Calculated properties

| crystal | case | theory | remark | 1σ scatter of the O K-edge XAS center-of-gravity shift over 31 sites [eV] | average shift in the center of gravity of the O K-edge absorption relative to the same atom without the defect (3 sites with 2 In and 1 Ga nearest neighbors) [eV] | O K-edge XAS centroid shift versus the same atom in the defect-free cell, averaged over 3 sites with 2 In, 1 Ga and 1 Zn neighbours [eV] | site-matched ΔEc of the O K edge relative to the pristine host, averaged over 6 sites bonded to 3 In [eV] | average shift in the center of gravity of the O K-edge absorption relative to the same atom without the defect (4 sites with 3 In and 1 Ga nearest neighbors) [eV] | O K-edge XAS centroid shift versus the same atom in the defect-free cell, averaged over 3 sites with 1 In, 1 Ga and 2 Zn neighbours [eV] |
|---|---|---|---|---|---|---|---|---|---|
| amorphous In-Ga-Zn-O (In:Ga:Zn = 3:1:1) | O atom (of those within 4 Å) whose 1s level changes most at an O vacancy (charge 0) | r2SCAN with half a core hole | such values missed their lab check; a learned potential made the glass; some sites may ionize in a larger cell; some sites aren't minima in HSE06; some sites include a lasting rearrangement of the glass | 0.23 | -0.04 | -0.23 | -0.24 | -0.36 | -0.10 |